crystal	space group	theory	calculated density [g/cc]	decomposition energy (negative if stable) [meV per atom]	cohesive energy per atom [eV atom⁻¹]	electronic DOS g(EF) [per eV per atom]	experiment
AgO	Pm-3m	PBE	7.51	272	2.65	0.66	AgO (P21/c): density 7.5 g/cm³ (298 K)